DFT results

crystal & symmetry & method & remark & energy difference ΔE with respect to the R-3c phase [meV/atom] \\
\hline
Lu$_{2}$Se$_{3}$ & P2$_{1}$/m & optB86b-vdW & doubtful: it includes the strain energy of another functional's geometry & 29.98 \\